DFT results

compound; symmetry; theory; remark; net moment [μB/atom]
Sc3Si4Bi3; P-62m; r2SCAN+rVV10; -; 0.0
MnTiTe2; P21/c; HSE06+D3; -; 0.0
Mn5Pt2S12; I41/amd; r2SCAN; the magnetic order is undecided; 0.2
Ti6Mn9Ga2Si; R-3m; r2SCAN; the magnetic order is undecided; 0.2
CoP2; P21/c; r2SCAN; -; 0.0
LuScVFe3; R3m; r2SCAN; -; 0.4
TiSn3Sb5; C2/m; r2SCAN+rVV10; the magnetic order is undecided; 0.0
CrSn3P4; P2/c; r2SCAN+rVV10; -; 0.0
Ti4Ta; P-1; r2SCAN; -; 0.0
Ca2Ga(CN2)2N; R3m; r2SCAN; -; 0.0
Mg3B2N4; Immm; r2SCAN; -; 0.0
GdAlO2; P-3; r2SCAN; -; 0.0
NbMn2C2; R-3m; r2SCAN; -; 1.0
Au5Ge3F; P1; r2SCAN; -; 0.0
NiScAlS4; P2/m; r2SCAN+rVV10; -; 0.0
MgMoF8; P-3; HSE06+D3; -; 0.0
CrIr2Ag; P4/mmm; r2SCAN; -; 0.2
CaAuSb; F-43m; r2SCAN+rVV10; -; 0.0
AlCO4; P-1; r2SCAN+rVV10; the magnetic order is undecided; 0.1
famatinite Cu3SbS4; I-42m; r2SCAN+rVV10; -; 0.0
ZnGeSiO5; Pnma; r2SCAN; -; 0.0
AgHgCl4; P21/c; r2SCAN+rVV10; -; 0.0
Rh2RuTe6; C2/m; r2SCAN+rVV10; -; 0.0
ScGa5As; Pc; r2SCAN; -; 0.0
Ba6Ni3ScHfRuO18; R3m; r2SCAN+U; -; 0.0
Nd2InGe2; P4/mbm; r2SCAN; 4f moments left out; 0.0
Mg2FeScMo2O8; Pmma; HSE06; -; 0.0
BaFe2GeSe6; P32; r2SCAN; -; 0.0
PtTiTe4; P-3m1; r2SCAN; the magnetic order is undecided; 0.0
VNiC; P-1; r2SCAN; the magnetic order is undecided; 0.2
Mg4VO5; R-3m; r2SCAN+U; -; 0.0
CaIr5; P6/mmm; r2SCAN; -; 0.1